DFT results

## clean (100) facet of TiN, ordered monolayer of the phosphonic acid C4H11O3P (R-PO(OH)2 → RPO3H* + ½ H2, R = butyl), surface density 3.74 molecules per nm², 1 in each cell
rev-vdW-DF2 results
number of gauche bonds in the tails: 0 per cell
mean number of bonds to the surface: 2 per molecule
mean bond length from the molecule's O to the surface's Ti: 2.08 Å

## bare monoclinic HfO2(-111), ordered monolayer of the thiol C11H24OS (R-SH → RS* + H*, R = 11-hydroxyundecyl, H* on a surface anion), 4.58 molecules per nm², 2 per cell
rev-vdW-DF2 results
remark: protons moved, so the layer isn't quite the equation's product
number of gauche bonds in the tails: 0 per cell
mean number of bonds to the surface: 1 per molecule
mean bond length from the molecule's S to the surface's Hf: 2.76 Å

## bare α-Al2O3(0001), ordered monolayer of the thiol C11H24S (R-SH → RS* + H*, R = undecyl, H* on a surface anion), 3.41 molecules per nm², 2 per cell
rev-vdW-DF2 results
number of gauche bonds in the tails: 0 per cell
mean number of bonds to the surface: 1 per molecule
mean bond length from the molecule's S to the surface's Al: 2.22 Å

## bare Mo(110) substrate, ordered monolayer of the carboxylic acid C5H10O2 (R-COOH → RCOO* + ½ H2, R = butyl), surface density 4.09 molecules per nm², 2 in each cell
rev-vdW-DF2 results
remark: a carboxylate has bent over, and binds through its carbon too
number of gauche bonds in the tails: 0 per cell
mean number of bonds to the surface: 6 per molecule
mean bond length from the molecule's O to the surface's Mo: 2.18 Å
mean bond length from the molecule's C to the surface's Mo: 2.44 Å

## bare Ru(0001) substrate, ordered monolayer of the phosphonic acid C12H24F3O3P (R-PO(OH)2 → RPO3H* + ½ H2, R = 12,12,12-trifluorododecyl), surface density 4.54 molecules per nm², 2 in each cell
rev-vdW-DF2 results
number of gauche bonds in the tails: 0 per cell
mean number of bonds to the surface: 3 per molecule
mean bond length from the molecule's O to the surface's Ru: 2.23 Å

## bare Cu(100) substrate, ordered monolayer of the phosphonic acid C10H6F17O3P (R-PO(OH)2 → RPO3* + H2, R = 1H,1H,2H,2H-perfluorodecyl), surface density 3.16 molecules per nm², 1 in each cell
rev-vdW-DF2 results
number of gauche bonds in the tails: 0 per cell
mean number of bonds to the surface: 4 per molecule
mean bond length from the molecule's O to the surface's Cu: 1.98 Å

## bare Au(111), ordered monolayer of the carboxylic acid C19H38O2 (R-COOH → RCOO* + ½ H2, R = octadecyl), 3.92 molecules per nm², 2 per cell
rev-vdW-DF2 results
remark: without the herringbone reconstruction
number of gauche bonds in the tails: 0 per cell
mean number of bonds to the surface: 2 per molecule
mean bond length from the molecule's O to the surface's Au: 2.25 Å

## bare W(110), ordered monolayer of the sulfonic acid C8H18O3S (R-SO3H → RSO3* + ½ H2, R = octyl), 4.72 molecules per nm², 1 per cell
rev-vdW-DF2 results
number of gauche bonds in the tails: 0 per cell
mean number of bonds to the surface: 3 per molecule
mean bond length from the molecule's O to the surface's W: 2.24 Å

## TiO2(101) (anatase, clean surface), ordered monolayer of the carboxylic acid C13H26O2 (R-COOH → RCOO* + H*, R = dodecyl, H* on a surface anion), surface density 2.58 molecules per nm², 1 in each cell
rev-vdW-DF2 results
number of gauche bonds in the tails: 0 per cell
mean number of bonds to the surface: 2 per molecule
mean bond length from the molecule's O to the surface's Ti: 2.08 Å

## H–Si(111) (one H on each surface Si), ordered monolayer of the alkyne C12H5F17 (Si-H* + R-C≡CH → Si-CH=CHR*, R = 1H,1H,2H,2H-perfluorodecyl), surface density 2.61 molecules per nm², 1 in each cell
rev-vdW-DF2 results
number of gauche bonds in the tails: 0 per cell
mean number of bonds to the surface: 1 per molecule
bond length from the molecule's C to the surface's Si: 1.87 Å

## clean monoclinic WO3(001), ordered monolayer of the thiol C12H26S (R-SH → RS* + H*, R = dodecyl, H* on a surface anion), surface density 3.69 molecules per nm², 2 in each cell
rev-vdW-DF2 results
remark: protons moved, so the layer isn't quite the equation's product
number of gauche bonds in the tails: 0 per cell
mean number of bonds to the surface: 1 per molecule
mean bond length from the molecule's S to the surface's W: 2.88 Å

## bare Co(0001) substrate, ordered monolayer of the phosphonic acid C8H19O3P (R-PO(OH)2 → RPO3* + H2, R = octyl), surface density 3.81 molecules per nm², 1 in each cell
rev-vdW-DF2 results
number of gauche bonds in the tails: 0 per cell
mean number of bonds to the surface: 3 per molecule
mean bond length from the molecule's O to the surface's Co: 1.91 Å

## α-quartz SiO2(0001) with a surface concentration of geminal silanols of 9.7 × 10¹⁴ cm⁻², ordered monolayer of the silanetriol C4H12O3Si (O-H* + R-Si(OH)3 → O-Si(OH)2R* + H2O, R = butyl), surface density 4.87 molecules per nm², 1 in each cell
rev-vdW-DF2 results
remark: the silanes aren't cross-linked; includes a rearrangement of the surface
number of gauche bonds in the tails: 0 per cell
mean number of bonds to the surface: 1 per molecule
bond length from the molecule's Si to the surface's O: 1.64 Å

## (2×1) phase of H on Ge(100) with all dimers doubly occupied (one H per dimer atom), ordered monolayer of the alkyne C20H38 (Ge-H* + R-C≡CH → Ge-CH=CHR*, R = octadecyl), surface density 3.13 molecules per nm², 1 in each cell
rev-vdW-DF2 results
number of gauche bonds in the tails: 0 per cell
mean number of bonds to the surface: 1 per molecule
bond length from the molecule's C to the surface's Ge: 1.96 Å

## bare Ta(110) substrate, ordered monolayer of the carboxylic acid C19H38O2 (R-COOH → RCOO* + ½ H2, R = octadecyl), surface density 3.72 molecules per nm², 2 in each cell
rev-vdW-DF2 results
remark: a carboxylate has bent over, and binds through its carbon too
number of gauche bonds in the tails: 0 per cell
mean number of bonds to the surface: 5.5 per molecule
mean bond length from the molecule's O to the surface's Ta: 2.22 Å
mean bond length from the molecule's C to the surface's Ta: 2.51 Å

## bare wurtzite ZnO(10-10), ordered monolayer of the thiol C8H18S (R-SH → RS* + H*, R = octyl, H* on a surface anion), surface density 4.47 molecules per nm², 3 in each cell
rev-vdW-DF2 results
number of gauche bonds in the tails: 0 per cell
mean number of bonds to the surface: 1.33 per molecule
mean bond length from the molecule's S to the surface's Zn: 2.33 Å